Computed values

According to DFT (PBEsol), InScO3 in C2/m has an orientationally averaged effective hole mass (harmonic average) of 2.696 m0.